## Zr₂NbTaN₄ (Pmm2, orthorhombic)
DFT (r2SCAN) results
bulk resistivity at room temperature: 38.0 μΩ cm

## CaCuO2 (P4/mmm), +1.6% biaxial strain in the (110) plane, other dimensions held
DFT-PBEsol results
bulk resistivity at room temperature: 7.5 μΩ cm

## W₂MoPt (P4/mmm, tetragonal)
DFT-PBEsol results
bulk resistivity at room temperature: 13.4 μΩ cm

## NbWMo₄ (P3m1, trigonal)
DFT-PBEsol results
bulk resistivity at room temperature: 4.7 μΩ cm

## TaWNb2C4 (Pmm2)
DFT-PBEsol results
bulk resistivity at room temperature: 50.0 μΩ cm

## Au₅In (P6̄2m, hexagonal)
DFT (r2SCAN) results
bulk resistivity at room temperature: 9.4 μΩ cm

## Zr₄PdZn (P4/mmm, tetragonal)
DFT-PBEsol results
bulk resistivity at room temperature: 36.5 μΩ cm

## CaAg₂In (Fm3̄m, cubic), at the lattice parameters of YAg₂In
DFT (r2SCAN) results
remark: doubtful
bulk resistivity at room temperature: 17.4 μΩ cm

## Ba₂Au₂SnAs (P6̄m2, hexagonal)
DFT-PBEsol results
bulk resistivity at room temperature: 120.7 μΩ cm

## PtZnAg₂ (P4mm, tetragonal), at the lattice parameters of PtAuAg₂
DFT-PBEsol results
bulk resistivity at room temperature: 4.7 μΩ cm

## RuRh₂ (I4/mmm, tetragonal)
DFT-PBEsol results
bulk resistivity at room temperature: 6.7 μΩ cm

## TaTi₃C₂N₂ (P3m1, trigonal)
DFT-PBEsol results
bulk resistivity at room temperature: 32.1 μΩ cm

## HfRhPtZn (I-4m2)
DFT-PBEsol results
bulk resistivity at room temperature: 8.5 μΩ cm

## Ca₂CuNi₂ (Immm, orthorhombic)
DFT (r2SCAN) results
bulk resistivity at room temperature: 14.8 μΩ cm

## LaAu₂AgAl₂ (P3̄m1, trigonal)
DFT-PBEsol results
bulk resistivity at room temperature: 23.8 μΩ cm

## Ta₂NbRe (Fm3̄m, cubic)
DFT-PBEsol results
bulk resistivity at room temperature: 6.9 μΩ cm